Simulation summary

formula & symmetry & case & theory & calculated minimum direct energy gap [eV] \\
\hline
trigonal Ag$_2$PbS$_2$ & P$\bar{3}$m1 & using the BaAg$_2$S$_2$ cell parameters & DFT (LDA) & 0.217 \\